transition-state theory on RPBE with PBEsol's prefactor gives the Ta monomer at an A step (square microfacet) on Pt(111) (remark: the same calculation in r2SCAN+rVV10 missed its lab check on barriers; the adatom is metastable, as it's lower once it enters or rearranges the surface; only a scale, as the barrier is under 3 kT) a terrace hopping rate per path at 100 °C of 2.2e+11 s⁻¹, a terrace hopping rate per path at 250 °C of 4.7e+11 s⁻¹ and a terrace hopping rate per path at 400 °C of 7.2e+11 s⁻¹.
transition-state theory on r2SCAN+rVV10 with PBEsol's prefactor predicts that a lone Ag adatom on stepped Zr(0001) at the B step (triangular microfacet) (remark: this method missed its lab check on barriers; the slab's magnetism may be an artefact) has a terrace hopping rate per path at 25 °C of 4.8e+10 s⁻¹.
transition-state theory on PBEsol with r2SCAN+rVV10's prefactor predicts that a single Au adatom at an A step (with a square microfacet) of Os(0001) (remark: the same calculation in r2SCAN+rVV10 missed its lab check on barriers; only a scale, as the barrier is under 3 kT) has a terrace hopping rate per path at 400 °C of 8.1e+10 s⁻¹.
transition-state theory on r2SCAN+rVV10 gives a lone Al adatom on stepped Au(111) at the B step (triangular microfacet) (remark: this method missed its lab check on barriers; the adatom is metastable, as it's lower once it enters or rearranges the surface; only a scale, as the barrier is under 3 kT) a terrace hopping rate per path at 250 °C of 4e+11 s⁻¹ and a terrace hopping rate per path at 400 °C of 6.5e+11 s⁻¹.